Crystal; Space group; Theory; Result
BaZrF6; R-3m; r²SCAN; "electric field gradient V_zz at Ba 10.3 ×10²¹ V/m²; EFG asymmetry parameter η at the Ba site 0.00; size of the Ba NMR quadrupolar coupling C_Q 58.8 MHz; highest ν_NQR(Ba) 29.4 MHz; electric field gradient V_zz at Zr -6.58 ×10²¹ V/m²; EFG asymmetry parameter η at the Zr site 0.00"
tetragonal TaMn5Al4; P4/mmm; r²SCAN; "log-log slope of magnetic moment versus volume 0.96; bulk modulus B 102 GPa"
tetragonal CaV2Ru3; P4/mmm; r²SCAN; "shortest V–Ru bond length 2.49 Å; NN Ca–Ca separation 3.02 Å"
monoclinic NaGaW2O8; P2/c; r²SCAN; "average Na Bader charge 0.90 e; average Ga Bader charge 2.05 e; average W Bader charge 3.11 e; average O Bader charge -1.15 e"
Ac2TeS2; P-3m1; r²SCAN+rVV10; "m_h* (ab plane) 1.0 m_e; c-axis hole effective mass 0.54 m_e"
rhombohedral Rb2K2CdSb2; R-3m; r²SCAN+rVV10; "m_e* (DOS) 0.26 m_e; conduction-band effective DOS at 300 K 3.3e+18 per cm³; energy separation between the two lowest conduction bands 1.56 eV; effective hole mass 3.0 m_e; m_h* (DOS) 8.5 m_e; effective valence band density of states (300 K) 6.3e+20 per cm³"
BiMnSe2Cl; C2/m; HSE06; calculated band gap E_g 1.90 eV
Bi2Sn3S8; C2/m; r²SCAN+rVV10; "shortest Sn–S bond length 2.49 Å; shortest Bi–S bond length 2.66 Å"